DFT results

According to r²SCAN, Mn at the Σ11 (332)[1-10] symmetric tilt grain boundary in fcc Cu (substituting for Cu 3.3 Å from the boundary plane, one solute atom per 1.20 nm²) (remark: this method missed its lab check) has a segregation energy ΔE_seg from a bulk Cu substitutional site (negative if bound) of -0.03 eV.